First-principles data

formula, case, theory, remark, result
amorphous Hf79Al21 oxynitride with 7% N, -, r2SCAN+rVV10, a learned potential made the glass, mean Born charge (Al) 3.02 e; mean Born charge (Hf) 4.90 e; mean Born charge (N) -2.96 e; mean Born charge (O) -2.42 e
Fe₇₁B₂₁Si₈ metallic glass, -, r²SCAN, a learned potential made the glass, density 7.01 g/cm³
a-Al₄₂.₈₆N₁₄.₂₉O₄₂.₈₆, H_O, HSE, this method failed its lab check in oxides; a learned potential made the glass, standard deviation over sites of the transition level above valence band (+1/0) 0.30 eV; standard deviation over sites of the transition level above valence band (0/-1) 0.73 eV; standard deviation over sites of the transition level above valence band (+1/-1) 0.48 eV
a-Si₀.₈₅Mg₀.₁₅O₀.₇₄N₀.₇₄, -, r2SCAN+rVV10, a learned potential made the glass, electronic dielectric constant 3.13; static dielectric constant 7.25